{"compound": "V_N–F complex near the Si3N4/polar Al0.25Ga0.75N interface", "system": "cation-polar (0001) Al0.25Ga0.75N/Si3N4 interface #1, site 3.9 Å into Al0.25Ga0.75N", "method": "DFT (r2SCAN)", "remark": "one site in one model; shallow levels aren't counted", "stable charge with the Fermi level at the VBM of Al0.25Ga0.75N [e]": 2, "stable charge with the Fermi level at the CBM of Al0.25Ga0.75N [e]": 0.00}
{"compound": "O vacancy near the interface of SiO2 on the polar faces of Al0.25Ga0.75N", "system": "1.0 Å deep in a-SiO2 beyond interface no. 1 (metal-polar Al0.25Ga0.75N(0001))", "method": "TASK", "remark": "one site in one model; shallow levels aren't counted; includes a wider rearrangement of the stack", "stable charge with the Fermi level at the VBM of Al0.25Ga0.75N [e]": 2}
{"compound": "N vacancy decorated with 2 F atoms in the interfacial region of Al2O3 on Al0.25Ga0.75N(0001)", "system": "1.5 Å from the Al2O3/Ga-face Al0.25Ga0.75N(0001) interface (interface 1), on the Al0.25Ga0.75N side", "method": "HISS", "remark": "one site in one model; shallow levels aren't counted; includes a wider rearrangement of the stack", "stable charge with the Fermi level at the VBM of Al0.25Ga0.75N [e]": 1, "stable charge with the Fermi level at the CBM of Al0.25Ga0.75N [e]": -1}